Calculated properties

Formula  Space group  System  experiment  Method  Result
Pb3Sn2SeTe4  I4/mmm  (110) surface, 6.3 Å film  -  DFT-HSE06  calculated minimum direct band gap 1.006 eV
InAlS2  Ima2  (010) surface, 18.0 Å film  -  DFT-HSE06  calculated minimum direct band gap 2.059 eV
GeO2  Pna21  -  GeO2 (rutile, P42/mnm): optical gap 5.35 eV (direct-allowed transition)  DFT-HSE06  calculated minimum direct band gap 5.778 eV
BaLi₂SiTe₄(100)  I4̄2m  3.7 Å slab  -  DFT-PBEsol  calculated minimum direct band gap 1.722 eV
HgBaKSb  F4̄3m  -  -  DFT-PBEsol  calculated minimum direct band gap 1.151 eV
Y₂AsSb(112̄0)  P6₃/mmc  4.2 Å slab  -  DFT-HSE06  calculated minimum direct band gap 1.472 eV
MgTiN2  R-3m  (11-20) surface, 4.5 Å film  -  HISS  calculated minimum direct band gap 1.629 eV
Pb₂AcNaS₄  I4/mmm  -  -  DFT-HSE06  calculated minimum direct band gap 1.423 eV; harmonic mean of the directional hole effective masses 0.164 m_0
CuScSrSSe₂(110)  Cmcm  3.7 Å slab  -  DFT-r2SCAN  calculated minimum direct band gap 1.206 eV
ZrP₂O₇(001)  Pnnm  10.9 Å slab  -  HSE03  calculated minimum direct band gap 4.090 eV
Zn₄CdS₂Se₃(112̄0)  R3m  7.9 Å slab  -  DFT-PBEsol  calculated minimum direct band gap 1.907 eV
Mg2AgGaSe4  I-42m  (100) surface, 8.9 Å film  -  HISS  calculated minimum direct band gap 2.470 eV
SnPb₃Se₃Te  P4mm  -  -  HISS  calculated minimum direct band gap 0.206 eV
Bi₂S₂Se(010)  Immm  11.1 Å slab  -  DFT (LDA)  calculated minimum direct band gap 0.880 eV
Cu₃YLa₂O₆(110)  C2/m  10.8 Å slab  -  DFT-HSE06  calculated minimum direct band gap 3.670 eV
BeTl2SiTe4  -  (100) film, about 8 Å thick (on the ordered crystal's own axes), with Se for the outermost Te  -  HISS  calculated minimum direct band gap 1.423 eV